Calculated properties

With rev-vdW-DF2, we obtain for SiCl3N(CH3)2 adsorbed on Si/Ti-terminated Ti5Si3(0001) (remark: the program warned about an electronic state; some starts fell apart, so it may be short-lived) a minimum adsorbate–surface N–Ti distance of 2.47 angstrom, a minimum adsorbate–surface Cl–Ti distance of 2.57 angstrom, a d_C–N of the adsorbed species of 1.50 angstrom, a d_N–Si of the adsorbed species of 1.76 angstrom and a maximum Si-Cl bond length within the adsorbate of 2.16 angstrom.
Calculations on N2H4/Ti(0001), clean surface (undissociated, 0.84 molecules/nm²) with vdW-DF2 (remark: at best metastable, as a reacted form is lower in r2SCAN+rVV10) yield a shortest N-Ti bond length between adsorbate and surface of 2.32 angstrom.